DFT results

Within HSE06 with spin–orbit coupling, holes in orthorhombic SrPdPt$_2$O$_6$ [Cmmm, No. 65] is found to have a maximum S²σ/τ at 300 K of 22 ×10¹⁰ W/(m K² s), a maximum S²σ/τ at 600 K of 39 ×10¹⁰ W/(m K² s) and a maximum S²σ/τ at 900 K of 50 ×10¹⁰ W/(m K² s).
Within r²SCAN with spin–orbit coupling, holes in tetragonal AgAuGa$_2$Te$_4$ [I$\bar{4}$, No. 82] (remark: The undoped crystal's own electrons and holes change the coefficient by 10 μV/K or more up to 10¹⁸ per cm³ at 300 K, up to 10¹⁹ at 600 K and up to 10¹⁹ at 900 K, and the second set's often at heavier doping and lower temperature too. Those values, of which some even have their sign reversed, hang on the gap, and on giving electrons and holes the same relaxation time. r2SCAN usually makes a gap too narrow. HSE06 gives these bands a gap of 0.58 eV) is found to have a maximum S²σ/τ at 300 K of 4.4 ×10¹⁰ W/(m K² s), a maximum S²σ/τ at 600 K of 16 ×10¹⁰ W/(m K² s) and a maximum S²σ/τ at 900 K of 32 ×10¹⁰ W/(m K² s).
Electrons in the conduction band of hexagonal CaCuP [P6$_3$/mmc, No. 194] was studied in HSE06 with spin–orbit coupling, where its maximum S²σ/τ at 300 K equals 25 ×10¹⁰ W/(m K² s), its maximum S²σ/τ at 600 K equals 67 ×10¹⁰ W/(m K² s) and its maximum S²σ/τ at 900 K equals 110 ×10¹⁰ W/(m K² s).
Holes in wurtzite CuH was studied in HSE06 with spin–orbit coupling, where its maximum S²σ/τ at 300 K equals 18 ×10¹⁰ W/(m K² s), its maximum S²σ/τ at 600 K equals 63 ×10¹⁰ W/(m K² s) and its maximum S²σ/τ at 900 K equals 120 ×10¹⁰ W/(m K² s).